Computed values

Q: What does r²SCAN give for the (11-20) face of Cr2SbTe [P-6m2, No. 187] (4.0 Å thin film)?
A: The total magnetic moment per atom is 1.75 Bohr magnetons per atom.

Q: What does PW91 give for MgCu2O3 [Pmmn, No. 59] (remark: doubtful)?
A: The total magnetic moment per atom is 0.00 Bohr magnetons per atom.